Calculated properties

formula, space group, theory, result
monoclinic Li₂CrVS₄ (lithium chromium vanadium sulfide), C2/m, r²SCAN, T_CW -65 K
rhombohedral Mg₂Co₃CrS₈ (magnesium cobalt chromium sulfide), R3̄m, r²SCAN, CBM effective mass 0.83 mₑ
Y4InTe3, Cmmm, r2SCAN+rVV10, DOS(E_F) 0.39 per eV per atom
cubic Mo-Cr-Ir compound MoCr₄Ir, F4̄3m, r²SCAN, largest local spin moment inside an integration sphere 0.42 μB; mean spin splitting ⟨ΔE_s⟩ of the filled bands (topmost 1 eV) 0.073 eV; splitting between spin-up and spin-down bands averaged over the bottom 1 eV of empty states 0.13 eV; largest transport spin polarization 21 %
CaSiP2, I-42d, r²SCAN, hole effective mass in the ab plane 0.66 mₑ; c-axis hole effective mass 0.29 mₑ
Pd2Te2Se, P21/m, r²SCAN, modulus of rigidity (G) 19.8 GPa; modulus of elasticity 54.0 GPa; lateral contraction ratio ν 0.37; ρ 7.94 g/cm^3; B 65.3 GPa; universal elastic anisotropy (A_U) 1.0
Cr3CoP4, Pm, r²SCAN, magnetic polarization J 0.34 T; spin polarisation P(E_F) 76 %
monoclinic BaFe₂F₈ (barium iron fluoride), C2, r2SCAN+U, mean net atomic charge of Ba from Bader analysis 1.78 e; mean net atomic charge of Fe from Bader analysis 2.15 e; mean net atomic charge of F from Bader analysis -0.76 e
hexagonal ordered Sr₀.₅Ca₀.₅P, P6̄2m, r2SCAN+rVV10, C11 94.9 GPa; C12 35.0 GPa; C13 30.2 GPa; C33 104 GPa; C44 36.6 GPa
orthorhombic GdTbAg₂Se₄ (gadolinium terbium silver selenide), Cmm2, r2SCAN shifted to the HSE06 gap, refractive index n (λ → ∞) 2.75; high-frequency dielectric constant 7.57; refractive index at a wavelength of 589 nm 3.09; birefringence in the long-wavelength limit 0.085; optical anisotropy Δn (589 nm) 0.055; threshold energy for direct absorption of 1 per micrometer 2.31 eV
tetragonal CaSnP (calcium tin phosphide), P4/nmm, r2SCAN+rVV10, Sn 5s electron count per atom (filled states) 1.5; E_F-referenced center of mass of the occupied Sn 5s partial DOS -7.52 eV; Sn 5p electron count per atom (filled states) 2.6; P 3p electron count per atom (filled states) 4.5; E_F-referenced center of mass of the occupied P 3p partial DOS -2.26 eV
trigonal Ba₃CaPu₂O₉ (barium calcium plutonium oxide), P321, r2SCAN+U, formation enthalpy -3.21 eV per atom